HSEsol run on RbKNaTlF6 [P21] finished: computed smallest direct gap = 5.83 eV, computed band gap with SOC = 5.69 eV, crystallographic density Dx = 4.43 g/cm^3, energy above the lowest-energy combination of other phases = 42 meV per atom
HSE run on Hg2O7Ta2 pyrochlore finished: computed smallest direct gap = 2.74 eV